Q: What does optB86b-vdW give for AuGeTe in Pmn21?
A: The magnetic moment is 0.00 μB per atom.

Q: What does DFT (r2SCAN) give for BaRh2Si9 in C2/c?
A: The shear modulus is 79 GPa and the Young's modulus is 194 GPa.

Q: What does DFT (r2SCAN) give for Cu2MgSnSe4 in I-4?
A: The volume is 24.0 Å³ per atom.

Q: What does r2SCAN+U give for Y5W2O12 in C2/m (remark: the magnetic order is undecided)?
A: The magnetic moment is 0.05 μB per atom.

Task: estimate the derived from Berry phases for the Born charges (r2SCAN+U) result for ZrVO4 in P2/c.
Answer: largest principal Born charge of V 5.67 e

Q: What does DFT (r2SCAN) give for the (0001) surface of Hf2InC MAX phase in P63/mmc?
A: The surface energy is 1.85 J/m².

Task: estimate the DFT (r2SCAN) result for ScHf4N5 in R-3m.
Answer: shear modulus 171 GPa and Young's modulus 423 GPa

Q: What does hybrid DFT (HSE06) give for AuSbF6 in P-1?
A: The calculated band gap is 2.97 eV.

Q: What does DFT (r2SCAN) give for the (11-21) surface of YPdZn in P-62m?
A: The surface energy is 1.17 J/m².

Task: estimate the DFT (r2SCAN) result for Co5Ni3 in Cmmm.
Answer: largest atomic moment 2.01 μB, magnetisation 1.55 T, size of the spin polarisation at Fermi level 69 % and lead of parallel spins over the best other order 121 meV per magnetic atom

Q: What does r2SCAN+rVV10 give for InTa7O19 in P-6c2?
A: The volume is 12.2 Å³ per atom.

Task: estimate the hybrid DFT (HSE06) result for TiV2O6 in Cm (temperature: 300).
Answer: share of the heat-carrying phonons' scattering that is by four-phonon collisions at 300 K by the Boltzmann equation in HSE06 7.0 % and free path beyond which half of the heat is carried at 300 K by the Boltzmann equation in HSE06 60.6 nm

Task: estimate the r2SCAN+rVV10 result for CaAg2S2 in P-3m1.
Answer: magnetic moment 0.00 μB per atom

Q: What does DFT (r2SCAN) give for the (10-1) surface of Ca3Al3N5 in P-1?
A: The ionization energy is 3.34 eV.

Task: estimate the r2SCAN+rVV10, with independent particles result for PTeSe3 in P21/m.
Answer: film's extinction coefficient k at 193 nm 1.59 and film's refractive index n at 193 nm 1.59

Task: estimate the DFT (r2SCAN) result for ThTc2Si2 in I4/mmm.
Answer: shear modulus 34 GPa and Young's modulus 94 GPa

Q: What does DD-RSH-CAM with spin-orbit coupling give for BaPo in Fm-3m?
A: The calculated band gap is 1.60 eV.

Task: estimate the r2SCAN+rVV10 result for the (011) surface of POBr3 in Pnma.
Answer: surface energy 0.15 J/m²

Task: estimate the strained cells' levels (r2SCAN, without spin-orbit coupling) result for Cd4Te2SeS in I-42m.
Answer: electrons' deformation potential 3.9 eV

Q: What does Eliashberg theory (on r2SCAN's linear response, with PBEsol's spin-orbit correction) give for HgSn3SbP in P2_1/m?
A: The Sommerfeld coefficient γ in r2SCAN, with any correction for spin-orbit coupling is 7.97 mJ/(mol K²), the superconducting temperature by anisotropic Eliashberg theory in r2SCAN, with any correction for spin-orbit coupling is 3.2 K, the electron-phonon coupling λ is 0.86, the superconducting temperature by isotropic Eliashberg theory is 3.2 K, the spread of the superconducting gap over the Fermi surface in r2SCAN, with any correction for spin-orbit coupling is 21 % and the London penetration depth without defects in r2SCAN, with any correction for spin-orbit coupling is 81 nm.

Q: What does hybrid DFT (HSE06) give for SrAs2O6 in P6_3/mcm?
A: The formation energy is -1.82 eV per atom.

Task: estimate the DFT (r2SCAN) result for Sr4CaAl9 in R-3m.
Answer: coherence length without defects in r2SCAN 2634 nm, London penetration depth without defects in r2SCAN 71 nm, product of λ and the phonons' mean square energy in r2SCAN 195 meV² and logarithmic mean energy of the phonons that couple in r2SCAN 19.3 meV

Task: estimate the harmonic phonons in HSE06 (as a correction to r2SCAN's) result for Ag2ZnSiTe2S2 in C2.
Answer: mean phonon frequency by HSE06 168 cm⁻¹, zero-point energy by HSE06 31.3 meV per atom, lowest phonon among the waves that double the cell (negative if imaginary) by HSE06 27 cm⁻¹ and top of the phonon spectrum by HSE06 517 cm⁻¹

Q: What does r2SCAN, for the best-conducting or the mean polarisation give for Th2CN in R-3m?
A: The energy of the lowest plasmon for the best-conducting or the mean polarisation is 1.44 eV.

Task: estimate the r2SCAN+rVV10 result for Mg4Te3S in R3m.
Answer: lattice thermal conductivity along a at 300 K by the Boltzmann equation in r2SCAN 7.58 W/(m K), lattice thermal conductivity along b at 300 K by the Boltzmann equation in r2SCAN 7.58 W/(m K), lattice thermal conductivity along c at 300 K by the Boltzmann equation in r2SCAN 5.63 W/(m K), free path beyond which half of the heat is carried at 300 K by the Boltzmann equation in r2SCAN 63.5 nm, mean lattice thermal conductivity with one isotope of each element at 300 K by the Boltzmann equation in r2SCAN 7.17 W/(m K) and share of the heat-carrying phonons' scattering that is by four-phonon collisions at 300 K by the Boltzmann equation in r2SCAN 16.7 %

Q: What does DFT (r2SCAN) give for La3ZnCrS7 in P6_3?
A: The bulk modulus is 55 GPa.

Q: What does hybrid DFT (HSE06) give for AlSe4Cl4 in Pca21?
A: The formation energy is -0.83 eV per atom.

Task: estimate the HSE06+D3 result for MgCdSn2P4 in I-4.
Answer: volume 24.2 Å³ per atom

Q: What does Boltzmann equation in the hybrid HSE06 give for Cu2CoSiO5 in C2/m (remark: without scattering by spins)?
A: The ratio of the best direction's lattice thermal conductivity to the worst's at 300 K by the Boltzmann equation in HSE06 is 2.52, the lattice thermal conductivity in its worst direction at 300 K by the Boltzmann equation in HSE06 is 1.78 W/(m K), the mean lattice thermal conductivity at 300 K by the Boltzmann equation in HSE06 is 3.03 W/(m K) and the mean lattice thermal conductivity in HSE06 at 300 K in grains of 50 nm is 1.9 W/(m K).

Q: What does AMSET without the carriers' screening of phonons (r2SCAN's bands fitted to HSE06's, with spin-orbit coupling) give for Cd5TeS4 in I-4m2?
A: The share of polar phonons in the pure crystal's scattering of electrons at 600 K is 96 %, the ratio of the best axis's peak power factor with electrons at 600 K by AMSET to the worst axis's at that doping is 1.1, the peak power factor with electrons at 600 K by AMSET along the best axis is 3.7 μW/(cm K²), the conductivity with 10¹⁹ electrons per cm³ at 600 K by AMSET is 126 S/cm and the mobility with 10¹⁹ electrons per cm³ at 600 K by AMSET is 79 cm²/(V s).

Q: What does linear response in r2SCAN give for Sc3Ni2In3 in P-62m?
A: The electron-phonon coupling λ is 0.41.

Task: estimate the r2SCAN, for the best-conducting or the mean polarisation result for MnCo5Ga2 in I4/mmm (remark: above a zero of ε1 at 2.83 eV that is too damped to count).
Answer: energy of the lowest plasmon for the best-conducting or the mean polarisation 16.35 eV